the aqueous cleavage of the Si-N bond of SiF3-NHCH3 (a cluster model of SiCN) by HF2⁻, 3 further explicit waters, etchant at 1 mol/L, associative path
functional: r2SCAN-D4/SMD//B3LYP-D4
remark: this method missed its lab check; no saddle was found, so a constrained structure stands in for it; in ωB97M-V/SMD it lies below a neighboring minimum, so is no barrier from that side
G_rel of the 1st TS (forming Si–F bond, 25 °C, zero at separated reactants): 21.5 kJ/mol

ZrHfO4 [Pc, No. 7], Y_Zr–N_O complex, polar orthorhombic phase, Hf and Zr in alternate (001) planes, charge 0, at a 3-fold site of O, C1 symmetry, local vibrational mode: the only one
functional: r2SCAN
remark: its lab check passed, but had no case like this; may lie within the host's longitudinal optical band
harmonic frequency: 810 cm-1
harmonic vibrational frequency with the defect's ¹⁴N replaced by ¹⁵N: 795 cm-1
harmonic wavenumber after ¹⁶O → ¹⁸O isotopic substitution of one oxygen atom 1.55 Å from the defect's nitrogen: 799 cm-1

bare tetragonal SrTiO3(001), SrO-ended, ordered monolayer of the thiol C18H38S (R-SH → RS* + H*, R = octadecyl, H* on a surface anion)
functional: r2SCAN+rVV10 on rev-vdW-DF2 geometries
remark: not checked against measurements; a small difference, which magnifies errors; at one density or more, protons moved, so the layer isn't quite the equation's product
grafting energy per additional molecule between grafting densities of 3.30 and 4.95 nm⁻² (negative = favourable): -2.3 eV

TaN [P-6m2], interstitial Mn
functional: optB86b-vdW on r2SCAN geometries
remark: not checked against measurements
solution energy of Mn relative to bulk Mn: 7.48 eV

zinc-blende ZnS [F-43m], Al on Zn's site next to interstitial H, charge 0, C3v symmetry, local vibrational mode: the 3rd highest of 5, 2-fold degenerate
functional: r2SCAN
harmonic frequency: 425 cm-1
harmonic vibrational frequency (64-site supercell, single k-point): 423 cm-1

the aqueous conversion of [Ce(C2H3O3)(H2O)7]²⁺ (dodecahedral, doublet, ligand bound by 1 carboxyl O, protonated at alcohol O) to [Ce(C2H3O3)(H2O)7]²⁺ (square antiprismatic, doublet, ligand bound by 1 carboxyl O, protonated at alcohol O), ligand, in any protonation state: glycolate
functional: ωB97M-V/SMD//B3LYP-D4 with 12 explicit outer waters and a learned potential's vibrations
remark: not checked against measurements; unsure by about 10 kJ/mol
ΔG°(25 °C): 21.0 kJ/mol

corundum (Al2O3), C_Al–C_Al complex, charge +3, spin 1/2, about C1 symmetry, nucleus: Al with 5 O at 1.82 to 1.99 Å, 1.99 Å from the atom with the most spin
functional: PBEsol on HSE06 geometries
remark: the isotropic part lacks core polarization
²⁷Al isotropic hyperfine coupling constant: -11.7 MHz
b(²⁷Al) = (A∥ − A_iso)/2: 0.59 MHz

amorphous InGaZnO4 with a surface OH density of 6.9 nm⁻², band of the Ga-O stretch of O bonded to Ga and Si (mixed with the Si-O stretch of O bonded to Ga and Si; one mode per cell) at the reacting site before the step O-SiH3* + H2O → O-SiH2(OH)* + H2 (earlier: SiH3(NiPr2) binds at O-H and loses NiPr2 as HNiPr2), slab model with a cell area of 1.2 nm²
functional: rev-vdW-DF2
remark: one small patch, and a learned potential made the glass
average bond length for the stretching mode: 1.806 angstrom

clean Ir(111), ordered monolayer of the alkyne C6H10 (R-C≡CH → RCC* + ½ H2, R = butyl)
functional: r2SCAN+rVV10 on rev-vdW-DF2 geometries
remark: this kind of calculation missed its lab check
surface density that minimises the energy per adsorbed molecule (3.93, 4.49 and 5.24 compared): 3.93 molecules/nm²

amorphous gallium zinc oxide with an atomic Ga:Zn ratio of 1:1, Zn atom (bonded to 3 O; to 4 O without the defect; 2.41 Å from the defect) at an O vacancy holding one H (charge +1; as H on metal; the missing O was bonded to 2 Ga and 2 Zn; nearest metals Ga at 1.8 Å, Ga at 2.1 Å, Zn at 2.4 Å, Zn at 2.4 Å and Zn at 3.5 Å)
functional: HSE06 on r2SCAN geometries
remark: such values missed their lab check; a learned potential made the glass
⁶⁷Zn quadrupolar coupling constant C_Q: 54.4 MHz

Zn diffusion along the coincidence interface of Cu(111) with Ti(0001), 4:3 surface cells in registry, relative rotation 30°, titanium strained by -0.6% and -0.6%
functional: PBEsol
remark: the same calculation in r2SCAN missed its lab check; an idealized interface
solute segregation energy from the preferred site in bulk copper (negative for binding): -0.02 eV

2nd intermediate in Si-Ge cleavage with HF2⁻(aq) as the etching species and the Si(OH)2F-GeH3 cluster standing in for SiGe, 3 further explicit waters, etchant at 1 mol/L, associative path; at this point: with the bond broken and a new group on the center
functional: ωB97M-V/SMD//B3LYP-D4
partial charge on the central Si from IAO population analysis: 2.05 e
IAO-derived partial atomic charge on the Ge being displaced: -0.32 e

rhombohedral perovskite AlLaO3, Co_Al, total spin moment of 0 μB in the 0 charge state and 1 μB in the -1 charge state, with a metastable structure in the -1 charge state
functional: DD-r2SCAN + one-dimensional multiphonon theory with HSE06 coupling
remark: a lower electronic state was found; a real capture probably passes through an excited state; from an extrapolated curve; such values missed their lab check badly, and real capture can be far faster
direct multiphonon electron capture cross-section at 300 K, charge state 0: 3.4e-19 cm²

single Cr atom adsorbed on Ru(0001) with a monolayer of H in the fcc hollow sites
functional: rev-vdW-DF2
remark: the same calculation in r2SCAN+rVV10 missed its lab check on barriers
activation energy for adatom hopping along the easiest direction: 0.259 eV

heavily lead-doped ZnO (P63mc, 2.78% of the zinc replaced, 1.2×10²¹ dopant atoms/cm³), periodic dopants in the neutral charge state, lattice vectors of the r2SCAN-relaxed undoped host, spin-orbit effects omitted
functional: HSE06 on r2SCAN geometries
remark: not checked against measurements
VBM energy of the doped crystal relative to the pristine VBM, after alignment at the host cores: 0.009 eV
band-unfolding weight of the VBM state: 93 %
percentage contribution of lead to the valence band maximum (VBM): 0.1 %

N dangling bond with three Ga back bonds close to the interface of Al2SiO5 on (0001) GaN, 1.0 Å into the GaN from interface 2, the N face, (000-1), of GaN against Al2SiO5, total charge 0, reaction: N-H → bare N + H on a nearby anion
functional: HSE06
remark: one path at one site in one model; not checked against measurements
forward activation energy: 1.85 eV

5-layer WSe2 with stacking sequence AbA-BcB-AbA-BcB-CbC, stacking notation starts at the bottom, capitals mark anions
functional: optB86b-vdW
remark: not checked against measurements; sensitive to the choice of valence shells
interlayer binding energy per van der Waals gap: 24.98 meV/Å^2

BN [F-43m], C on B's site next to interstitial H, charge -2, C1 but nearly Cs symmetry
functional: PBEsol at r2SCAN's lattice
d(H–C) at the defect: 1.050 angstrom

interface of SiO2 on Si0.5Ge0.5(001) (strained to match Si) with a nearby Si dangling bond whose three back bonds go to Ge, O and Si, 0.7 Å into the Si0.5Ge0.5 from interface 2, total charge 0, reaction: Si-H + HF → Si-F + H2
functional: r2SCAN
remark: one path at one site in one model; the products have a lower arrangement; not checked against measurements
EFS relative to isolated neutral passivated site + HF(g): -0.45 eV

exit-channel complex of the gas-phase SnCl2 + Ga(CH3)3 → Sn(CH3)Cl + Ga(CH3)2Cl ligand exchange, spin multiplicity 1
functional: r2SCAN-D4//ωB97X-D3(BJ)
remark: not checked against measurements
enthalpy relative to the separated reactants at 298 K: -108.3 kJ/mol

Nb on W's site beside P on S's site in free-standing monolayer 2H-WS2
functional: rev-vdW-DF2
remark: not checked against measurements
formation energy when neutral (from bcc Nb, black P, bcc W and α-S): 1.59 eV

cubic In2O3, Zn_In–Si_In complex, charge +1, spin 1/2, on the In site with 6 O at a mean 2.19 Å and the In site with 6 O at a mean 2.19 Å, about C1 symmetry, nucleus: In with 6 O at 2.10 to 2.29 Å, 2.2 Å from the atom with the most spin
functional: r2SCAN on HSE06 geometries
remark: a lower, rearranged state exists; the isotropic part lacks core polarization
A_iso(¹¹⁵In): -81.0 MHz
axial hyperfine parameter b for indium-115 (with A∥ = a + 2b): 0.83 MHz

amorphous In-Ga oxide (In:Ga = 3:1), Ga atom (bonded to 4 O; 2.38 Å from the defect) at interstitial H (charge -1; as H on metal; nearest metals In at 1.8 Å, In at 2.3 Å, Ga at 2.4 Å, Ga at 2.6 Å and Ga at 2.9 Å)
functional: LAK on r2SCAN geometries
remark: such values missed their lab check; a learned potential made the glass; it may ionize in a larger cell; usually not the lowest form at this charge; the sign means little, as η is near 1
NQCC C_Q for Ga-71: -12.0 MHz

V_Si-2H complex near the HfSiO4/Si(001) interface, 3.1 Å beneath the top (001) surface of Si in contact with HfSiO4, interface 1
functional: HSE06
remark: one site in one model
spin-only total magnetic moment of the supercell, charge state +2: 0.00 μ_B